Computed values

Within RPBE//r²SCAN+rVV10, the etch reaction LaF3(s) + en(g) → LaF3(en)(g) (en = ethylenediamine) of periodic bulk crystal of LaF3 in P-3c1 (remark: only r2SCAN+rVV10 has a lab check's verdict) is found to have an overall reaction energy per atom removed of 1.26 eV.
The etch reaction TiO2(s) + 4 CF3COOH(g) → Ti(CF3COO)4(g) + 2 H2O(g) of periodic bulk crystal of TiO2 in P42/mnm was studied in rev-vdW-DF2//r²SCAN+rVV10 (remark: only r2SCAN+rVV10 has a lab check's verdict), where its overall reaction energy per atom removed equals 0.78 eV.
Within r²SCAN+rVV10, the reaction Ga* + 3 F* + 3 iPrOH(g) → Ga vacancy + Ga(OiPr)3(g) + 3 HF(g) at a top Ga atom (originally bonded to 3 F and 2 O) on fluorinated β-Ga2O3(010), with 11.6 F per nm² (1.37 nm² cell) (remark: this method missed its lab check on which materials etch; the surface is metastable, as it has a lower form) is found to have an overall reaction energy per atom removed of 5.64 eV.
The etch reaction MnCl2(s) + 2 NH3(g) → MnCl2(NH3)2(g) of periodic bulk crystal of MnCl2 in R-3m was studied in HSE06-D3(BJ)//r²SCAN+rVV10 (remark: only r2SCAN+rVV10 has a lab check's verdict), where its overall reaction energy per atom removed equals 0.43 eV.